Calculated properties

According to r2SCAN+rVV10, a Ru atom (in O2Ru; bonded to 2 O, and to 2 Si of the surface) of reacted RuO4 (split into O2Ru (on Si) and 2 × O (on Si)) on F-terminated Si(100)-(2×1) (one F per dimer atom) (coverage 0.85 per nm²) (remark: other products may be lower) has a d_min(Ru–O) of 1.66 angstrom, a distance from Ru to its farthest bonded O neighbor of 1.79 angstrom, a shortest Ru–Si_surf bond distance of 2.33 angstrom, a longest adsorbate–surface Ru–Si bond of 2.41 angstrom and a vertical position with respect to the top non-H surface atom prior to adsorption of -0.7 angstrom.